DFT results

crystal  space group  system  functional  remark  result
6-atom Ti cluster on the β-Si3N4(10-10) surface with NH2 and NH groups at 4.5 and 4.5 per nm², respectively  -  most stable configuration found, no reaction with the surface  r2SCAN+rVV10  this method missed its lab check; may include a change of the surface itself; rests on an intact structure that is metastable against reacting with the surface  Eb/n relative to isolated adatoms (positive = attractive) 1.51 eV; adatom detachment energy (one atom, final state an isolated adatom) 2.07 eV; energy per atom relative to the bulk metal 1.89 eV; cluster binding energy per atom with respect to atoms in vacuum (> 0 if bound) 2.99 eV; binding energy relative to separate adsorbed clusters of 4 and 2 atoms (positive if bound) 2.79 eV; binding energy relative to separate adsorbed clusters of 3 and 3 atoms (positive if bound) 2.27 eV
α-cristobalite SiO2(101) terminated by 4.9 non-geminal single silanol groups per nm²  -  reaction O-Mn(C5H5)* + H2O + H2O → O-Mn(OH)* + CpH + H2O (co-reactant's ligand exchange; following O-H* + MnCp2 → O-Mn(C5H5)* + CpH; the grafted Mn is bonded to one O and one OH of the surface), 1.63 nm² surface cell  r2SCAN+rVV10  a second program differs on some of this step's energies; the reference surface isn't in its lowest form; the reference surface relaxed to a lower form  ΔE_ZPE of the overall reaction, from separated reactants to separated products 0.03 eV
amorphous In-Ga-Zn oxide (In:Ga:Zn = 4:1:1)  -  In atom (bonded to 6 O; 2.85 Å from the defect) at interstitial H (charge -1; as a hydroxyl; nearest metals Ga at 2.4 Å, In at 2.7 Å, In at 2.7 Å, In at 2.9 Å and In at 3.1 Å)  LAK on r2SCAN geometries  such values missed their lab check, which had only other elements; a learned potential made the glass; metals trap two of the electrons, and in HSE06 such forms are almost never as stable as charge +1; includes a lasting rearrangement of the glass  QCC C_Q for In-115 -282 MHz
bixbyite (Ia-3) In2O3 with a hydroxylated (111) face carrying bridging OH at an areal density of 3.4 nm⁻²  -  surface O atom (bonded to 3 In, and to Si of the adsorbate; 0.3 Å below the adsorbate-free surface's top heavy atom) beside the adsorbed product of the step O-H* + Si2Cl6 → O-Si(SiCl3)Cl2* + HCl (SiCl3 = trichlorosilyl), adsorbed at an areal density of 0.56/nm²  HSE06 ΔSCF on r2SCAN+rVV10 geometries  its lab check passed, but had no case like this; the product may have lower forms  O 1s BE (vs. E_vac of the adsorbate-free surface, one-point calibration to experiment) 535.16 eV; O 1s binding energy shift relative to the substrate peak 1.34 eV
wet-chemical oxidation of the Ge–Ge bond in the germanium model Ge(OH)F2-GeH3 with aqueous H2O2 as the oxidant  -  extra explicit H2O: 3, etchant: 1 mol/L, reaction type: multistep oxidation  r2SCAN-D4/SMD//B3LYP-D4  this method missed its lab check; in ωB97M-V/SMD it lies below a neighboring minimum, so is no barrier from that side  ΔG of TS2 vs. separated reactants (H transfer, 25 °C) 24.6 kJ mol⁻¹
monoclinic hafnium oxide  -  Y–Si defect pair (Y_{Hf}–Si_{Hf}), charge 0, spin 1/2, about C1 symmetry, nucleus: O with 1 Si at 1.74 Å, 1 Hf at 2.24 Å and 1 Y at 2.77 Å, 2.13 Å from the atom with the most spin  r2SCAN on HSE06 geometries  a lower, rearranged state exists  quadrupolar coupling constant χ of oxygen-17 7.76 MHz; net unpaired spin inside the atomic Voronoi polyhedron 0.447 electrons
gas-phase ion-pair formation e⁻ + TiCl3(dmp) → TiCl2(dmp)⁺ + Cl⁻ + e⁻  -  dmp: 3-dimethylaminopropyl  r2SCAN-D4//ωB97X-D3(BJ)  not checked against measurements  reaction threshold energy from thermochemistry at 0 K 6.57 eV
polar o-HfO2 co-doped on the cation sublattice with Mg (3.12%) and Mo (3.12%)  -  stress-free boundary conditions, one quasirandom Hf30MgMoO64 simulation cell, whole-cell polarization switching that swaps polar and spacer layers  PBEsol  not checked against measurements  total energy change on polarization reversal with the dopant configuration frozen -0.8 meV per formula unit; spontaneous polarization Ps (half the switched charge along c) 53.6 μC/cm²
zincite (zinc oxide)  -  N–Ag defect pair (N_{O}–Ag_{Zn}), charge +2, C1 but nearly Cs symmetry, local vibrational mode: the only one, mainly a stretch of O-N  r2SCAN  its lab check passed, but had no case like this  ν_harm(¹⁵N) − ν_harm(¹⁴N) for isotopic substitution of the defect N -24.0 cm^-1; ¹⁶O → ¹⁸O isotope shift of the harmonic frequency for an O atom 1.27 Å from the defect N atom -34.5 cm^-1
tetragonal zirconia  -  Fe incorporated on the Zr sublattice (Fe_{Zr}), at the chemical-potential limit giving the lowest formation energy, Δμ(Fe) = -2.59 eV, Δμ(Zr) = -8.96 eV (elemental references)  r2SCAN with HSE06 band edges  not checked against measurements  defect formation enthalpy with the Fermi energy at midgap 0.57 eV
Cu interstitial near the SiO2/Si3N4 interface  -  0.5 Å into the amorphous SiO2 from interface 2, bonded to 2 N + 2 O at charge +2, bonded to 1 N + 1 O + 2 Si at charge -1  HSE06  one site in one model; not converged with the cell's size; its depth differs with its charge; this method missed its lab check  (+1/-1) charge transition level above the a-Si3N4 VBM 3.12 eV; EC − Et (+1/-1, a-Si3N4) 1.32 eV; (+1/-1) charge transition level above the a-SiO2 VBM 5.45 eV; EC − Et (+1/-1, a-SiO2) 2.02 eV
4H-silicon carbide  -  Re incorporated on the Si sublattice (Re_{Si}), 4H polytype, charge -1, on the Si site with 4 C at 1.89 to 1.90 Å, atom: Si with 4 C at 1.83 to 1.89 Å, 3.1 Å from the defect  r2SCAN ΔSCF  such values missed their lab check; the frozen core may make Si's shifts 10 to 20% too large  Si 2p BE shift referenced to the same crystallographic site in the pristine host -0.62 eV; Si 2p binding energy minus its site-averaged value in the defect-free lattice -0.64 eV; Si 2p initial-state CLS vs. the equivalent site in defect-free bulk -0.51 eV; final-state contribution to the Si 2p core-level shift relative to the same site in the perfect crystal -0.11 eV
Ca at the coincidence-site interface joining Mo(001) to TiN(001)  -  most favorable segregation site, 1 solute per 0.79 nm², supercell with 8:9 surface cells, rotation angle 45°, in-plane strains in TiN of -0.7% and -0.7%  r2SCAN  an idealized interface, with no sites tried inside the TiN  shortest Ca-N distance from the solute 2.37 angstrom; shortest Ca-Mo distance from the solute 2.96 angstrom; shortest Ca-Ti distance from the solute 3.17 angstrom; Bader partial charge of the Ca impurity atom 1.24 e; Voronoi volume of the Ca solute 19.2 Å3
a shorted capacitor of polar (Pca21) Hf0.5Zr0.5O2 (001) between O-ended IrO2(100) electrodes  -  8 cation planes thick, ordered alloy, rutile IrO2 strained to fit the film, abrupt single-domain model, polarization counted from cubic fluorite, with 1/2 O removed for each outermost cation at its top interface, polarized away from the top interface  PBEsol on r2SCAN+rVV10 geometries  not checked against measurements; the reference film became distorted at an interface; includes any change in the interface's reconstruction  energy of the oxygen-poor interface relative to the stoichiometric one (uncorrected, chemical potential set by O2 at 0 K) 2.67 eV per O removed
wurtzite Al0.67Sc0.33N with Mg on 2.08% of the cation sites and Si on 2.08% of the cation sites  -  stress-free, one quasi-random Al30Sc16SiMgN48 cell, single domain  r2SCAN  the same calculation in r2SCAN+rVV10 missed its lab check  piezoelectric coefficient d33 20.2 pm/V; piezoelectric coefficient d31 -7.3 pm/V; piezoelectric coefficient d15 -2.3 pm/V; thin-film piezoelectric coefficient d33,f along c, substrate-clamped 11.29 pm/V
Nb interstitial in a-W36Si14N50  -  relaxed from the largest voids, site-averaged  r2SCAN  a learned potential made the glass  Bader charge of Nb at the transition state of the easiest hop 1.76 e; Bader volume of Nb at the saddle point of the lowest-barrier hop 13.8 Å3; magnetic moment of Nb at the easiest hop's saddle 0.2 μ_B; dNN(Nb) at the saddle point of the lowest-barrier hop 1.99 angstrom
a-HfO2/a-In2O3 stack  -  In atom (bonded to 5 O at 2.03 to 2.24 Å; 2.9 Å from the defect's centre; 2.5 Å into the amorphous In2O3 from the interface) at an O vacancy with added NH (charge +5; spin moment 1 μB; 1.3 Å into the amorphous In2O3 from the interface) in a stack  HSE06 ΔSCF  atoms' shifts narrowly missed their lab check; one small model of the interface; the mean of any spin-split line; includes a wider rearrangement of the stack; atoms move off their sites; the passivant doesn't stay bonded at the defect  indium 3d binding energy minus its average over the interior of the amorphous In2O3 lacking the defect 0.92 eV
wurtzite aluminum nitride  -  Y–Ga defect pair (Y_{Al}–Ga_{Al}), charge +1, spin 1/2, about C1 symmetry, nucleus: Y with 5 N at 2.14 to 2.85 Å, part of the defect, 2.2 Å from the atom with the most spin  DD-PBE0 on HSE06 geometries  -  net unpaired spin inside the atomic Voronoi polyhedron 0.053 electrons
Al(CH3)3* → Al(CH3)2* + CH3* step on Al-terminated Al3Ta(110) already holding 3.6 N(CH3)2* per nm²  -  surface cell area 1.4 nm²  rev-vdW-DF2  this method puts whole depositions too far uphill; it may split as it lands; the layer rearranges into a higher form than its reference, and a lower one may exist  ΔE of reaction with adsorbates at infinite separation -0.20 eV
amorphous Ga2O3  -  O atom (bonded to 4 Ga; 2.59 Å from the defect) at an O vacancy (charge +2; the missing O was bonded to 3 Ga; nearest metals Ga at 1.9 Å, Ga at 1.9 Å, Ga at 2.0 Å, Ga at 3.1 Å and Ga at 3.2 Å)  HSE06 on r2SCAN geometries  such values missed their lab check; a learned potential made the glass  ¹⁷O quadrupolar coupling constant C_Q -3.95 MHz
extra O atom at an interstitial site near the amorphous Al2O3/amorphous InGa3Zn2O8 interface  -  0.2 Å into the amorphous Al2O3 from interface 1, bonded to 1 Ga + 1 O at charge +1, bonded to 2 Ga + 1 Zn at charge -2, Fermi level at the VBM of amorphous InGa3Zn2O8, against O2 molecules  HSE06  one site in one model; its depth differs with its charge; not checked against measurements  ΔEf, charge state -1 3.27 eV; ΔEf, charge state -2 5.12 eV
pristine Pt(111)  -  C atom (in CO; bonded to O, and to 3 Pt of the surface) of the adsorbed product of the step CCTBA → CO* + C11H10Co2O5* (CCTBA dissociates at its Co-C bond), adsorbed at an areal density of 0.94/nm²  r2SCAN on r2SCAN+rVV10 geometries  the program warned about the relaxation's electronic state; the product may have lower forms  Bader effective charge of carbon in the ground state 0.90 e; Bader charge of C with the core hole (hole charge included) 0.15 e; Bader electron gain ΔN of the adsorbate in response to core ionization (overestimates the transferred charge) 1.20
H incorporated interstitially just under the mixed Si–Ti termination of TiSi(210)  -  axes b < c < a, the most weakly bound atom of an adsorbed layer of 10.3 H atoms/nm² (10 per cell), with the others left on the surface, most stable site 2.15 to 4.3 Å deep  BEEF-vdW on rescaled rev-vdW-DF2 geometries  the same calculation in rev-vdW-DF2 missed its lab check on pure metals  energy relative to adsorbed H 0.22 eV
single Ru adatom at a square-microfaceted A step of Ru(0001) whose edge has W in every third site  -  -  r2SCAN+rVV10  the slab's magnetism may be an artefact; the added element's arrangement is assumed  energy change for attachment to the step from the lower terrace, relative to the terrace site -1.301 eV
bilayer of BiTeI (Te-Bi-I from the bottom) sliding from AbC AcB to AbC BaC stacking  -  site letters run upward through the stack, cations lowercase and anions uppercase  LDA  not checked against measurements; the LDA lacks long-range dispersion  layer–layer binding energy per unit area, AbC BaC stacked 11.37 meV/Å²
a shorted capacitor of polar (Pca21) Hf0.5Zr0.5O2 (001) between RuAl(110) electrodes  -  8 cation planes thick, ordered alloy, CsCl-type RuAl strained to fit the film, abrupt single-domain model, polarization counted from cubic fluorite, with 1/2 H added for each outermost cation at its top interface, polarized away from the top interface  RPBE on r2SCAN+rVV10 geometries  not checked against measurements  shift in the top-electrode electron injection barrier, referenced to the stoichiometric interface -0.14 eV
Sn–O bond cleavage in Sn(OH)3-OSn(OH)3 (a cluster model of SnO2) by HF in aqueous solution  -  1 more explicit water molecule(s), etchant 1 M, mechanism in which the metal first takes up the new group  ωB97M-V/SMD//B3LYP-D4  this method missed its lab check; includes the metal's uptake of water; the metal may hold too few waters; forms with a further bridge, which can be much lower, were left out  ΔE_elec of the product complex vs. separated reactants -96.3 kJ mol⁻¹
gas-phase dissociation BMe2(CH2SiMe3) → BMe(CH2SiMe3) + CH3  -  -  r2SCAN-D4//ωB97X-D3(BJ)  not checked against measurements  bond dissociation energy at 0 K 4.04 eV
a-In–Ga–Zn–O with cation ratio In:Ga:Zn = 1:1:4  -  Ga atom (bonded to 4 O; 3.54 Å from the defect) at interstitial H (charge -1; as a hydroxyl; nearest metals Ga at 2.4 Å, Ga at 2.6 Å, Ga at 2.6 Å, Zn at 2.7 Å and Zn at 2.8 Å)  r2SCAN  not checked against measurements; a learned potential made the glass; it may ionize in a larger cell; metals trap two of the electrons, and in HSE06 such forms are almost never as stable as charge +1; includes a lasting rearrangement of the glass; without the cell's charged background, about 0.2 eV higher per unit of positive charge; with the core hole its sign may differ  initial-state Ga 1s core-level binding energy shift relative to the Ga average in the defect-free film -0.28 eV; ΔEB(Ga 1s, initial state) with respect to the same site in the defect-free cell -0.15 eV
Ti2CN  No. 141  Ga diffusion by exchange with a vacancy, ordered compound, not a random alloy, X_Ti–V_Ti pair (X = migrating atom)  PBEsol on r2SCAN geometries  the same calculation in r2SCAN missed its lab check  activation energy of diffusion at a fixed vacancy concentration 4.14 eV
rutile tin dioxide  No. 136  Cu incorporated on the Sn sublattice (Cu_{Sn}), charge 0, spin 3/2, about C2v symmetry, nucleus: O with 1 Cu at 2.01 Å and 2 Sn at 2.05 Å, 2.01 Å from the atom with the most spin, mean of 4 alike  DD-PBE0 on HSE06 geometries  the ground state is unsure  ¹⁷O hyperfine coupling (Axx + Ayy + Azz)/3 -20.4 MHz; anisotropic ¹⁷O hyperfine coupling constant b (A∥ = a + 2b) -8.30 MHz; quadrupolar coupling constant χ of oxygen-17 7.21 MHz; net unpaired spin inside the atomic Voronoi polyhedron 0.165 electrons
hydroxylated α-Al2O3(0001), with 15.3 bridging OH per nm²  -  C atom (in C4H10O2Si; bonded to 2 H, O and C; one of 2 alike) of the adsorbed product of the step O-H* + O-Si(OEt)3* → (O)2Si(OEt)2* + EtOH (earlier: Si(OEt)4 binds at O-H and loses OEt as EtOH), coverage 0.73 per nm²  PBEsol ΔSCF on r2SCAN+rVV10 geometries  not checked against measurements; the product may have lower forms  core-level C 1s binding-energy shift relative to C bonded to 2 H, O and C in gaseous Si(OEt)4 -0.90 eV